Calculations on the gas-phase dissociative electron attachment e⁻ + Me2S2 → CH3SS⁻ + CH3 (parent molecule: dimethyl disulfide) with PBE0-D3(BJ)//ωB97X-D3(BJ) (remark: not checked against measurements) yield a thermochemical threshold energy at 0 K of 0.83 eV. Calculations on the gas-phase ion-pair formation e⁻ + ZrCpF2 → ZrCpF⁺ + F⁻ + e⁻ with B2GP-PLYP-D3(BJ)//ωB97X-D3(BJ) (remark: not checked against measurements) yield a thermochemical threshold energy at 0 K of 9.41 eV.